According to G0W0 with spin-orbit coupling, BeTe (P63mc) has a computed energy gap of 3.10 eV. Measurements on BeTe (zinc blende, F-43m) find a band gap of 2.8 eV (300 K, indirect, optical reflection).